| crystal | space group | case | theory | energy released on O2 uptake [eV per molecule] | O2 uptake by weight in the first reaction step [%] |
|---|---|---|---|---|---|
| intermetallic SrMg8Ga4 | #139 | species: O2 | r²SCAN | 11.89 | 2.9 |
| intermetallic Y2IrGa3 | #26 | species: O2 | r2SCAN+rVV10 | 11.33 | 1.7 |
| CsNaSn | P-3m1 | species: O2 | rev-vdW-DF2 | 7.87 | 2.9 |
| spinel Rh2MnO4 | - | species: O2 | r2SCAN+U | 2.78 | 7.4 |
| AuCu3-type Pd3Y | - | species: O2 | r²SCAN | 8.25 | 3.4 |
| scandium germanide (Sc3Ge4) | #63 | species: O2 | r²SCAN | 10.47 | 16.9 |
| intermetallic MgPt6Cu | #225 | species: O2 | r²SCAN | 7.28 | 0.5 |
| HfNbB3 | Cmcm | species: O2 | r²SCAN | 9.71 | 1.3 |
| intermetallic Pd4CuGa | #12 | species: O2 | r²SCAN | 4.17 | 1.3 |
| Sc6As2S | C2/m | species: O2 | r²SCAN | 12.86 | 1.8 |